* Si dangling bond (Si₂O back-bonds) near the interface of SiO2 with Si0.75Ge0.25(001) strained to the Si lattice, 0.7 Å into the Si0.75Ge0.25 from interface 2, total charge 0, reaction: Si-H + HF → Si-F + H2: RPBE (remark: one path at one site in one model; an end point may not be fully relaxed; the products have a lower arrangement; not checked against measurements) final-state energy EFS measured from the neutral passivated site and gas-phase HF at infinite separation 0.48 eV